Simulation summary

formula & space group & method & remark & result & experiment \\
\hline
monoclinic CaCuP2O7 & P21/c & RPBE & of the electrons alone, at long wavelengths & refractive index 1.87; birefringence 0.208 & - \\
CoSn-type RhPb & - & r2SCAN+D3 & - & lattice constant a 5.677 Å; lattice constant c 4.436 Å & a = 5.678, c = 4.428 Å (CoSn type, X-ray diffraction) \\
spinel Er2CdS4 & - & B3LYP & 4f levels left out & calculated least direct gap 2.47 eV & optical gap = 1.8 eV (spinel, approximate, optical absorption) \\
rhombohedral LiSn2As2 (lithium tin arsenide) & R-3m & BLYP & - & lattice constant a 4.145 Å; lattice constant c 26.995 Å & - \\